Simulation summary

Task: estimate the r2SCAN+rVV10 result for orthorhombic CsPu2Br5 (cesium plutonium bromide) (#71).
Answer: mean atomic volume 33.6 Å³ per atom

Task: estimate the HSE06 result for rhombohedral Mg2FeIrO6 (magnesium iron iridium oxide) (#146).
Answer: calculated minimum direct energy gap 1.38 eV

Task: estimate the r²SCAN result for hexagonal CaS (calcium sulphide) (#194).
Answer: energy separation between the two highest valence bands 0.00 eV

Q: What does r²SCAN give for tetragonal YMgGa2 intermetallic (#123)?
A: The spectral extent of optical hyperbolicity is 0.00 eV and the average interband contribution to Im(ε) in the 800–2500 nm range is 23.